DFT results

MnP-type cobalt arsenide(0 1 0) surface, 5.2 Å thick film by GGA-PBE => net magnetization 0.2 μB/atom
MnPTe3, sheet by DFT-LDA => net magnetization 0.8 μB/atom
GdZnSi (P-6m2, No. 187) by GGA-PBEsol => net magnetization 2.4 μB/atom
Ta3Nb3Fe7 (R3m, No. 160) by GGA-PBEsol => net magnetization 0.6 μB/atom
RuCoAl (I4mm, No. 107) by GGA-PBE => net magnetization 0.7 μB/atom
Sc2V (P-6m2, No. 187) by GGA-PBE => net magnetization 0.3 μB/atom
Sr2CoMnO5 (P4/mmm, No. 123) by WC => net magnetization 0.6 μB/atom
Fe4Ni (C2/m, No. 12) by AM05 => net magnetization 2.1 μB/atom [experiment: Fe0.8Ni0.2 (alloy): saturation moment per atom = 2.22 μB]
Fe, (0001) film, about 10 Å thick, with Co for the outermost Fe by GGA-PBEsol (remark: doubtful) => net magnetization 0.7 μB/atom
HfVO4(1 0 0) surface (P-421m, No. 113), 4.7 Å thick film by GGA-PBEsol => net magnetization 0.2 μB/atom
NiPt(11-20) surface (P-6m2, No. 187), 6.8 Å thick film by GGA-PBE => net magnetization 0.6 μB/atom
EuAl2Si2 (P-3m1), (11-20) surface, 6.3 Å film by GGA-PBE => net magnetization 1.4 μB/atom